DFT results

| Crystal | Space group | Functional | Result |
|---|---|---|---|
| BeMoB | No. 187 | PBEsol | intrinsic resistivity at 300 K 8.4 uOhm cm |
| Bi3SrO4Br3 | No. 107 | HSE06 | computed band-gap energy 1.58 eV |